When Ir on Ga's site in wurtzite GaN (P63mc) (charge 0, spin 1, about Cs symmetry, nucleus: Ir with 4 N at 2.02 to 2.13 Å, part of the defect and with the most spin) is calculated with DD-PBE0 on HSE06 geometries (remark: transition-metal guests' couplings missed their lab check; the orbital term is left out, and may be large; the isotropic part lacks core polarization), the anisotropic ¹⁹³Ir hyperfine constant b (A∥ = a + 2b) is -16.3 MHz. We ran r2SCAN on HSE06 geometries on an interstitial iridium atom in 4H-SiC (4H polytype, charge 0, spin 1/2, about C1 symmetry, nucleus: Ir with 3 C at 1.93 to 2.15 Å and 5 Si at 2.14 to 2.60 Å, part of the defect, 1.93 Å from the atom with the most spin) (remark: transition-metal guests' couplings missed their lab check; the orbital term is left out, and may be large; the isotropic part lacks core polarization; in a test radical the isotropic part was over 25% off the all-electron value) and found that its anisotropic ¹⁹³Ir hyperfine constant b (A∥ = a + 2b) is -9.49 MHz. When an iridium substitutional on silicon in zinc-blende SiGe (an ordered alloy, charge 0, spin 1/2, about C3v symmetry, nucleus: Ir with 4 Ge at 2.38 to 2.39 Å, part of the defect and with the most spin) is calculated with HSE06 hybrid DFT (remark: transition-metal guests' couplings missed their lab check; the orbital term is left out, and may be large; the isotropic part lacks core polarization; in a test radical the isotropic part was over 25% off the all-electron value), the anisotropic ¹⁹³Ir hyperfine constant b (A∥ = a + 2b) is 25.0 MHz.